Simulation summary

## clean Rh(111), ordered monolayer of the phosphonic acid C18H39O3P (R-PO(OH)2 → RPO3H* + ½ H2, R = octadecyl), 4.6 molecules/nm², 2 per cell
rev-vdW-DF2 results
remark: not checked against measurements
SAM formation energy per molecule vs the unfunctionalized surface and gas-phase precursor (negative if exothermic): -2.93 eV
reaction energy per unit area relative to the uncoated surface and gas-phase molecules (negative = favorable): -13.5 eV/nm²
work function of the bare surface: 5.46 eV

## reaction Ir(CH2CHCH2)(CO)3(g) + 1/4 O2(g) → Ir(s) + CH2CCH2(g) + 3 CO(g) + 1/2 H2O(g)
ωB97M-V with measured sublimation enthalpies results
remark: this method missed its lab check
enthalpy change of the reaction at 298 K: 1.03 eV

## Ga2O3 (space group R-3c), corundum-type structure, in tension along [10-10], other stresses relaxed
GGA-PBEsol results
remark: the same calculation in r2SCAN missed its lab check
ideal tensile strength σ_ideal at the first Cauchy stress maximum: 16.4 GPa

## baddeleyite-type hafnium oxide, selenium at the oxygen position, charge -1, spin 1/2, on the O site with 3 Hf at a mean 2.08 Å, about C1 symmetry, nucleus: Se with 4 Hf at 2.45 to 2.96 Å and 3 O at 2.66 to 2.78 Å, part of the defect, 2.47 Å from the atom with the most spin
r²SCAN on HSE06 geometries results
remark: the isotropic part lacks core polarization; in a test radical the isotropic part was over 25% off the all-electron value
isotropic ⁷⁷Se hyperfine coupling constant: -15.1 MHz
anisotropic ⁷⁷Se hyperfine coupling constant b (A∥ = a + 2b): -1.40 MHz

## rhenium (space group P6_3/mmc, No. 194), freestanding nanowire (growth direction [10-10], diameter 0.56 nm), 8-atom repeat unit, axial transport at 300 K
PBEsol + non-self-consistent spin-orbit coupling on rescaled r²SCAN geometries results
remark: not checked against measurements
G_ball (ΔEF = -0.2 eV): 3.18 G₀
G_ball (ΔEF = -0.1 eV): 2.81 G₀
G_ball (ΔEF = +0.1 eV): 3.40 G₀
G_ball (ΔEF = +0.2 eV): 3.22 G₀

## zirconium silicate (space group I4_1/amd, No. 141), fluorine at the oxygen position paired with lanthanum at the zirconium position, charge +1, spin 1/2, about C1 symmetry, nucleus: La with 7 O at 2.25 to 2.46 Å and 1 F at 2.41 Å, part of the defect, 4.87 Å from the atom with the most spin
DD-PBE0 on HSE06 geometries results
remark: the defect's images may have set the spin's place; the isotropic part lacks core polarization
isotropic part of the ¹³⁹La hyperfine tensor: 10.9 MHz
lanthanum-139 axial hyperfine parameter b (with A∥ = a + 2b): 6.66 MHz

## amorphous In-Zn mixed oxide with a molar In-to-Zn ratio of 1:3, O atom (bonded to 4 Zn; 3.78 Å from the defect) at an O vacancy with one H 4.1 Å away (charge -1; as H on metal; the missing O was bonded to 1 In and 3 Zn; the metals nearest to the vacant site are In at 1.4 Å, Zn at 1.8 Å, Zn at 2.1 Å, Zn at 2.7 Å and Zn at 3.3 Å)
LAK on r²SCAN geometries results
remark: such values missed their lab check; a learned potential made the glass; it may ionize in a larger cell; metals trap two of the electrons, and in HSE06 such forms are almost never as stable as charge +1
nuclear quadrupole coupling constant C_Q of ¹⁷O: 3.16 MHz

## cluster of 6 Re atoms on a MoSe2 monolayer, lowest-energy structure found, unreacted with the surface
r²SCAN+rVV10 results
remark: this method missed its lab check; rests on an intact structure that is metastable against reacting with the surface
energy gain per atom on clustering of isolated adatoms (positive if clustering is favourable): 3.38 eV
energy cost of splitting off one atom as an isolated adatom: 5.46 eV
energy required to break up into separate 4- and 2-atom clusters on the surface: 6.64 eV
energy required to break up into separate 3- and 3-atom clusters on the surface: 6.98 eV